{"formula": "InGa3P2As2", "sg": "Pmm2", "case": "-0.5% biaxial strain in the (001) plane", "xc": "BLYP", "electron band mass [m_e]": 0.05}
{"formula": "ordered Na0.25Li1.75O", "sg": "Cm", "case": "+0.5% biaxial strain in the (010) plane", "xc": "revTPSS", "electron band mass [m_e]": 0.61}
{"formula": "Ga2AlPAs2", "sg": "Cm", "xc": "DFT (PBE)", "electron band mass [m_e]": 0.09}
{"formula": "GeSi5", "sg": "P3m1", "case": "+2% uniaxial strain along [0001]", "xc": "GFN1-xTB (tight binding)", "electron band mass [m_e]": 0.32}
{"formula": "Al4PAs3", "sg": "Amm2", "xc": "DFT-LDA", "electron band mass [m_e]": 0.36}
{"formula": "PbGe2SiO8", "sg": "P2", "xc": "DFT-LDA", "electron band mass [m_e]": 0.17}
{"formula": "aurous chloride", "case": "two-dimensional crystal, -0.5% biaxial strain in its plane", "xc": "WC", "electron band mass [m_e]": 3.02}
{"formula": "TlGa3AlP5", "sg": "R3m", "xc": "LAK", "remark": "doubtful", "electron band mass [m_e]": 0.28}
{"formula": "Sr2ZrSnO6", "sg": "P4/m", "case": "-1% biaxial strain in the (001) plane", "xc": "DFT (PBEsol)", "electron band mass [m_e]": 0.46}
{"formula": "scandium orthoaluminate", "sg": "I4/mcm", "xc": "DFT (PBEsol)", "electron band mass [m_e]": 1.18}
{"formula": "LaSbSc2O6", "sg": "R32", "xc": "mBJ", "electron band mass [m_e]": 0.52}
{"formula": "ordered Mg0.25Zn0.75O", "sg": "P3m1", "xc": "DFT (PBEsol)", "electron band mass [m_e]": 0.20}